dissociative (e,2e) ionization of gas-phase Fe(CO)2(NO)2 to CO⁺ and neutral Fe(CO)(NO)2
functional: ωB97M-V//ωB97X-D3(BJ)
remark: not checked against measurements; spin-contaminated
minimum energy thermochemically required for the reaction at 0 K: 15.05 eV

gas-phase ion-pair formation e⁻ + AlCl2(NMe3) → AlCl2⁻ + NMe3⁺ + e⁻
functional: r²SCAN-D4//ωB97X-D3(BJ)
remark: not checked against measurements
minimum energy thermochemically required for the reaction at 0 K: 6.79 eV

dissociative electron attachment to gas-phase GaCl2Br yielding GaCl2⁻ + Br
functional: ωB97M-V//ωB97X-D3(BJ)
remark: not checked against measurements
minimum energy thermochemically required for the reaction at 0 K: 0.35 eV

the gas-phase dissociative ionization e⁻ + RuOCl → RuCl⁺ + O + 2 e⁻
functional: CCSD(T)//ωB97X-D3(BJ)
remark: not checked against measurements; some of this molecule's thresholds have a large triples correction; a ground state's spin is unsure
minimum energy thermochemically required for the reaction at 0 K: 12.93 eV

gas-phase dissociative electron attachment e⁻ + ZnMe(NHMe) → ZnMe + NHMe⁻
functional: r²SCAN-D4//ωB97X-D3(BJ)
remark: not checked against measurements
minimum energy thermochemically required for the reaction at 0 K: 2.78 eV

the gas-phase dissociative electron attachment e⁻ + Si2H6 → Si2H5 + H⁻
functional: B2GP-PLYP-D3(BJ)//ωB97X-D3(BJ)
remark: not checked against measurements
minimum energy thermochemically required for the reaction at 0 K: 3.18 eV

gas-phase dissociative ionization e⁻ + CH2=CMeCOOMe → CH3OCO⁺ + CH3CCH2 + 2 e⁻, parent molecule: methyl methacrylate
functional: CCSD(T)//ωB97X-D3(BJ)
minimum energy thermochemically required for the reaction at 0 K: 11.75 eV

gas-phase ion-pair formation e⁻ + BMe2(OiPr) → BMe(OiPr)⁺ + CH3⁻ + e⁻
functional: PBE0-D3(BJ)//ωB97X-D3(BJ)
remark: not checked against measurements
minimum energy thermochemically required for the reaction at 0 K: 9.80 eV

SiF3⁻ + SiF3O fragmentation channel in DEA to gaseous (SiF3)2O, parent molecule: hexafluorodisiloxane
functional: r²SCAN-D4//ωB97X-D3(BJ)
remark: not checked against measurements
minimum energy thermochemically required for the reaction at 0 K: 4.00 eV

gas-phase dissociative electron attachment e⁻ + ZrCpH → ZrH⁻ + Cp
functional: CCSD(T)//ωB97X-D3(BJ)
remark: not checked against measurements
minimum energy thermochemically required for the reaction at 0 K: 4.01 eV

gas-phase dissociative ionization e⁻ + CuCl(SMe2) → CuCl⁺ + Me2S + 2 e⁻
functional: r²SCAN-D4//ωB97X-D3(BJ)
remark: not checked against measurements
minimum energy thermochemically required for the reaction at 0 K: 11.89 eV

gas-phase dissociative ionization e⁻ + GeMeBr → GeMe⁺ + Br + 2 e⁻
functional: r²SCAN-D4//ωB97X-D3(BJ)
remark: not checked against measurements
minimum energy thermochemically required for the reaction at 0 K: 10.76 eV

the gas-phase ion-pair formation e⁻ + Fe(CO)(NO)2 → Fe(CO)(NO)⁺ + NO⁻ + e⁻
functional: ωB97M-V//ωB97X-D3(BJ)
remark: not checked against measurements; spin-contaminated; a ground state's spin is unsure
minimum energy thermochemically required for the reaction at 0 K: 8.83 eV

electron-impact fragmentation of SiHClI gas into the cation SiClI⁺ and the atomic anion H⁻
functional: CCSD(T)//ωB97X-D3(BJ)
remark: not checked against measurements
minimum energy thermochemically required for the reaction at 0 K: 10.41 eV

dissociative electron capture by gaseous PHCl2 to give PCl2 + H⁻
functional: ωB97M-V//ωB97X-D3(BJ)
remark: not checked against measurements
minimum energy thermochemically required for the reaction at 0 K: 2.30 eV

the gas-phase dissociative electron attachment e⁻ + SnMe2Cl2 → SnMeCl2⁻ + CH3
functional: PBE0-D3(BJ)//ωB97X-D3(BJ)
remark: not checked against measurements
minimum energy thermochemically required for the reaction at 0 K: -0.21 eV

the gas-phase dissociative ionization e⁻ + TaEtCl2 → TaCl2 + C2H5⁺ + 2 e⁻
functional: ωB97M-V//ωB97X-D3(BJ)
remark: not checked against measurements; a ground state's spin is unsure
minimum energy thermochemically required for the reaction at 0 K: 10.91 eV

dissociative electron attachment to gas-phase Cd(OH)2 producing Cd(OH)⁻ and OH
functional: r²SCAN-D4//ωB97X-D3(BJ)
remark: not checked against measurements
minimum energy thermochemically required for the reaction at 0 K: 1.72 eV

gas-phase ion-pair formation e⁻ + BMe2(NMe2) → BMe2⁺ + NMe2⁻ + e⁻
functional: CCSD(T)//ωB97X-D3(BJ)
remark: not checked against measurements
minimum energy thermochemically required for the reaction at 0 K: 10.89 eV

gas-phase dissociative electron attachment e⁻ + SiCl3(dmae) → SiCl3⁻ + dmae, dmae: 2-dimethylaminoethoxo
functional: ωB97M-V//ωB97X-D3(BJ)
remark: not checked against measurements
minimum energy thermochemically required for the reaction at 0 K: 2.10 eV

gas-phase dissociative electron attachment e⁻ + SnCl(NMe2)2 → Sn(NMe2)2⁻ + Cl
functional: B2GP-PLYP-D3(BJ)//ωB97X-D3(BJ)
remark: not checked against measurements
minimum energy thermochemically required for the reaction at 0 K: 1.81 eV

gas-phase dissociative ionization e⁻ + nOctSH → CH3CH2CH2CH2CH2CH2CH2 + CH2SH⁺ + 2 e⁻, parent molecule: 1-octanethiol
functional: r²SCAN-D4//ωB97X-D3(BJ)
remark: not checked against measurements
minimum energy thermochemically required for the reaction at 0 K: 10.86 eV

S⁺ + W + 2e⁻ channel in the electron ionization of gas-phase WS
functional: CCSD(T)//ωB97X-D3(BJ)
remark: not checked against measurements; some of this molecule's thresholds have a large triples correction; includes a large, rough spin-orbit shift; a ground state's spin is unsure
minimum energy thermochemically required for the reaction at 0 K: 15.39 eV

the gas-phase dissociative ionization e⁻ + Ir(MeCp)(cod) → Ir(MeCp) + cod⁺ + 2 e⁻, cod: 1,5-cyclooctadiene
functional: B2GP-PLYP-D3(BJ)//ωB97X-D3(BJ)
remark: not checked against measurements
minimum energy thermochemically required for the reaction at 0 K: 14.23 eV

gas-phase dissociative electron attachment e⁻ + TaCl5(NCMe) → TaCl5⁻ + MeCN, NCMe: acetonitrile
functional: ωB97M-V//ωB97X-D3(BJ)
remark: not checked against measurements
minimum energy thermochemically required for the reaction at 0 K: -1.88 eV

the gas-phase dissociative electron attachment e⁻ + Ca(allyl)2 → Ca(allyl)⁻ + allyl
functional: r²SCAN-D4//ωB97X-D3(BJ)
remark: not checked against measurements
minimum energy thermochemically required for the reaction at 0 K: 1.76 eV

electron-impact fragmentation of GeFI2 gas into the cation GeFI⁺ and the atomic anion I⁻
functional: ωB97M-V//ωB97X-D3(BJ)
remark: not checked against measurements
minimum energy thermochemically required for the reaction at 0 K: 7.06 eV

the gas-phase dissociative ionization e⁻ + SiMeF3 → SiMeF2⁺ + F + 2 e⁻
functional: CCSD(T)//ωB97X-D3(BJ)
remark: not checked against measurements
minimum energy thermochemically required for the reaction at 0 K: 14.77 eV

dissociative electron attachment to gas-phase GeH2(GeH3) yielding GeH(GeH3)⁻ + H
functional: r²SCAN-D4//ωB97X-D3(BJ)
remark: not checked against measurements
minimum energy thermochemically required for the reaction at 0 K: 0.84 eV

appearance of F⁺ from gaseous InFBr under electron impact (co-products: InBr + 2 e⁻)
functional: r²SCAN-D4//ωB97X-D3(BJ)
remark: not checked against measurements
minimum energy thermochemically required for the reaction at 0 K: 20.48 eV

gas-phase dissociative electron attachment e⁻ + SiMe2(OSiH3) → SiMe(OSiH3)⁻ + CH3
functional: B2GP-PLYP-D3(BJ)//ωB97X-D3(BJ)
remark: not checked against measurements
minimum energy thermochemically required for the reaction at 0 K: 1.97 eV

dissociative (e,2e) ionization of gas-phase C2H3 to CH⁺ and neutral CH2, parent molecule: vinyl radical
functional: ωB97M-V//ωB97X-D3(BJ)
remark: not checked against measurements
minimum energy thermochemically required for the reaction at 0 K: 17.71 eV